First-principles data

Compound  Symmetry  Method  Remark  E − E(Immm) [meV atom⁻¹]
C49 TiGe$_2$  -  PET-OMat-S (machine-learned potential)  -  -126.9
hexagonal LiC  #187  WC  doubtful: it includes the strain energy of another functional's geometry  1531
cubic Ag$_8$S  #216  GFN1-xTB (tight binding)  -  107.8